Simulation summary

| Compound | Space group | System | Method | Remark | Result | experiment |
|---|---|---|---|---|---|---|
| monoclinic Ca2Mg4AsBi3 | Cm | - | DFT-PBE | - | cell volume per atom 28.9 Å^3/atom | - |
| Mn3Co3Pt2 | P4mm | +1% biaxial strain in the (001) plane | DFT-PBE | not the ground state | perpendicular strain ε⊥ along the (001) normal -1.269 % | - |
| trigonal GaAlN2 | P3m1 | - | DFT-PBEsol | - | calculated bandgap 2.64 eV | - |
| tetragonal KNi2Se2 | I4/mmm | under biaxial strain of +1.6% in the (001) plane | LAK | - | DOS near EF (about ±0.2 eV) 1.038 states/eV per atom | - |
| orthorhombic PbNi2O3 | Cmmm | - | DFT (r2SCAN) | - | crystallographic density Dx 7.649 g/cm^3; nearest-neighbor distance averaged over all atoms 2.000 angstrom; cell parameter a 3.721 angstrom; unit-cell edge length b 11.67 angstrom; c 3.726 angstrom; avg. NN distance at the Ni site (4 neighbors) 1.876 angstrom | - |
| trigonal ZnS | P3m1 | - | DFT (r2SCAN) | - | calculated lowest direct band-gap energy E_dir 2.719 eV | ZnS (zincblende, F-43m): band gap = 3.54 eV (300 K, direct) |
| monoclinic Si3CO8 | C2 | under biaxial strain of +1.5% in the (001) plane | PBE0@PBE | - | calculated bandgap 8.56 eV | - |
| rhombohedral Li2NbBiO6 | R3 | - | PET-OMAD-S+D3(BJ) (machine-learned potential) | - | bulk modulus B 78 GPa | - |
| monoclinic La2Ir2Ga3Sb3 | Cm | - | DFT-PBE | - | cell volume per atom 23.3 Å^3/atom | - |
| monoclinic Ti4PtNi3Si4 | Pm | under biaxial strain of +2.4% in the (001) plane | DFT (r2SCAN) | doubtful: the average over energy may be far from the value at the Fermi level itself, and can even change the other way | DOS near EF (about ±0.4 eV) 0.496 states/eV per atom | - |
| rhombohedral In3AlP2Sb2 | R3m | [11-20] axis strained by +1%, remaining dimensions unchanged | DFT-PBE | - | E(ε) − E(0) 0.657 meV atom⁻¹; longitudinal stress in uniaxial tension (+) or compression (−) 0.743 GPa | - |
| cubic Cs2VPbBr6 | Fm-3m | - | hybrid DFT (HSE06) | - | max. atomic spin moment ms 2.655 μB | - |
| rhombohedral Sc2InHf2N5 | R-3m | - | DFT (r2SCAN) | - | cell volume per atom 13.0 Å^3/atom | - |
| Nb2AlC MAX phase | - | - | PET-OMat-S (machine-learned potential) | - | cell volume per atom 14.8 Å^3/atom | - |
| trigonal InAuB2C2 | P-3m1 | - | DFT (LDA) | doubtful: it includes the strain energy of another functional's geometry | heat of formation 0.54 eV/atom | - |
| monoclinic HgMnTe2 | Cm | - | MACE-MPA-0 (machine-learned potential) | - | Hill shear modulus 14.58 GPa; isotropic Young's modulus in the Voigt–Reuss–Hill (VRH) scheme 39.29 GPa; Γ-point frequency of the computational cell's topmost phonon branch 171.9 cm-1; ν_VRH 0.347; longitudinal sound velocity vl (polycrystalline) 3.205 km/s; aggregate shear-wave velocity VS 1.551 km/s | - |
| hexagonal Li6PAs | P-6m2 | under biaxial strain of +4.5% in the (10-10) plane | AM05 | - | calculated bandgap 0.57 eV | - |
| rhombohedral Na2SnTeO6 | R-3 | - | DFT-PBEsol | - | min. optical phonon freq. at Γ (imag. as negative) 65.03 cm-1 | - |
| tetragonal PtCoNi6 | P4/mmm | - | SevenNet-l3i5 (machine-learned potential) | - | Hill shear modulus 81.67 GPa; isotropic Young's modulus in the Voigt–Reuss–Hill (VRH) scheme 219.4 GPa; elastic stiffness coefficient c11 302.7 GPa; elastic stiffness coefficient c12 195.6 GPa; elastic stiffness coefficient c13 199.5 GPa; elastic stiffness coefficient c33 301.2 GPa | - |
| trigonal Co2PtSi6 | P-3m1 | - | SevenNet-0 (machine-learned potential) | without LO-TO splitting | top zone-centre optical mode 411 cm-1 | - |
| trigonal InGa3S4 | P3m1 | constrained to the InGa3Se4 lattice | HSE06@PBE | - | calculated bandgap 1.35 eV | - |
| AgNbS3 | R3c | +3.6% uniaxial strain along [1-100] | LAK | - | calculated bandgap 0.40 eV | - |
| monoclinic AlB5N3P3 | Cm | under biaxial strain of -0.8% in the (001) plane | PBE+D3(BJ) | doubtful | mh* (harmonic average over directions) 0.425 m₀ | - |
| trigonal TaSi4C3Ge2 | P3m1 | pressurized to 0.5 GPa | DFT-PBEsol | - | DOS near EF (about ±0.2 eV) 0.305 states/eV per atom | - |